Simulation summary

[vdW-DF-cx] Ir12Co2Ni (I4/m, no. 87): magnetic moment = 0.15 μB/atom
[MS0] AgCuHgSnSe4 (Ama2, no. 40) (remark: doubtful: it includes the strain energy of another functional's geometry): energy relative to the I-4 order = 42.57 meV/atom
[r2SCAN] MoPt3 (I4/mmm, no. 139): density of states within about 0.2 eV of the Fermi level = 0.724 states/eV per atom, mean Fermi velocity = 4.516 10⁵ m/s
[r2SCAN] SnSi3 (P-4m2), on the lattice of GeSi3: mean distance to the nearest neighbour = 2.356 Å, mean distance from the Sn site to its 4 nearest neighbours = 2.460 Å
[r2SCANh] KMgBiI6 (P312, no. 149), (0001) plane strained biaxially by +1.5%, remaining dimensions unchanged: calculated smallest direct gap = 3.748 eV
[WC] TlHBr2 (I4/mcm, no. 140): volume = 26.9 Å³/atom
[r2SCAN] GeSc2S2Te2 (Imm2, no. 44), ε_[010] = +0.75%, uniaxial (remark: doubtful: the gap is so narrow that the bands may be crossed or inverted): calculated band gap = 0.07 eV
[PET-OMAD-S+D3(BJ) (machine-learned potential)] GaSc2N3 (Cmcm), +3% biaxial strain in the (100) plane, other dimensions held: energy relative to the unstrained cell = 25.46 meV/atom, mean in-plane stress, positive in tension = 10.45 GPa
[MACE-MPA-0 (machine-learned potential)] Sr2Ba2SiGe (Imma, no. 74) (remark: without LO-TO splitting): highest zone-center phonon = 229 cm-1
[HISS] NbSnPtTe6 (R3) (remark: doubtful): density of states within about 0.2 eV of the Fermi level = 0.350 states/eV per atom
[AM05] Cs6AgAuS2 (P-6m2, no. 187): electron effective mass = 0.59 m_e
[r2SCAN] TiNi2Ga (P4/mmm, no. 123), (001) plane strained biaxially by +1.6%, remaining dimensions unchanged: density of states within about 0.2 eV of the Fermi level = 0.759 states/eV per atom, mean Fermi velocity = 2.687 10⁵ m/s, energy relative to the unstrained cell = 7.243 meV/atom, mean in-plane stress, positive in tension = 5.505 GPa